[PET-MAD-S 1.6 (machine-learned potential)] Cs₂TiF₆ (110) surface in Fm3̄m, film 12.7 angstroms in thickness: surface energy per unit area = 0.2 J/m²
[MACE-MPA-0 (machine-learned potential)] In₂GaAlAs₄ in P3m1, neutral In-on-Ga antisite, supercell size: 32 atoms, reference: pure elements: E_form = 0.2 eV
[PBEsol] L12 Ni₃Si, Ir-for-Ni substitution, 1/24 substitution: electronic density of states near the Fermi level (within about 0.4 eV) = 0.678 states/eV per atom
[SG4] Sc₄Te₄Se (110) surface in C2/m, film 3.8 angstroms in thickness: electronic density of states near the Fermi level (within about 0.2 eV) = 0.605 states/eV per atom